DFT results

| Crystal | Symmetry | Method | Remark | Electron effective mass [m_0] |
|---|---|---|---|---|
| Zn₃CdO₈ | R3̄, #148 | r²SCAN+rVV10 | doubtful | 1.38 |